Computed values

| Crystal | Symmetry | Case | Theory | Remark | Result |
|---|---|---|---|---|---|
| LaScGa2 | Fm-3m | - | r²SCAN | - | mean density of states in a window of roughly ±0.2 eV centred on EF 0.467 states/eV per atom; ⟨vF⟩ 5.110 10⁵ m/s |
| tetragonal La4YSn3 | I4/mcm, #140 | - | TASK | - | calculated band gap 0.0 eV |
| tetragonal AgGaTe2 | P-4m2, #115 | Mg_Ag center, substituted fraction x = 1/8 | GGA-PBEsol | - | ΔE_sub -1.0 eV |
| tetragonal LaSc2Ga2 | I4/mmm, #139 | Ta_Sc center, substituted fraction x = 1/10 | HSE | - | ΔE_sub 1.3 eV |
| rhombohedral NbSe2H | R3m, #160 | - | mBEEF | - | calculated band gap 1.7 eV |
| rhombohedral GaGeSe | R-3m, #166 | - | HSE06+D3 | - | mean atomic volume 25 Å³/atom |
| orthorhombic Cr3C2 | Cmcm, #63 | vanadium replacing Cr (site 1 of 2), substituted fraction x = 1/18 | r2SCAN+rVV10 | - | ΔE_sub -0.9 eV |
| BaSrBiAt | R3m | (11-20) surface, 5.0 Å film | sX-LDA | - | calculated direct gap Eg,dir 1.119 eV |
| Pb2CdSSe2 | Imm2 | - | AK13 | - | calculated max. energy gap near EF 1.070 eV; calculated E_LUMO − E_HOMO 1.070 eV |
| SrAgTeF | P4/nmm | (100) surface, 6.4 Å film | HSE | - | calculated band gap 1.2 eV |
| monoclinic La3Ni4Ga2 | C2/m, #12 | Cd_Ga center, substituted fraction x = 1/6 | HSE | doubtful: it includes the strain energy of another functional's geometry | ΔE_sub 1.1 eV |
| BaCaGa2Si2 | P63/mmc | neutral Ga-on-Si antisite, 36-atom cell | r2SCAN+SOC | - | mean density of states in a window of roughly ±0.4 eV centred on EF 0.355 states/eV per atom |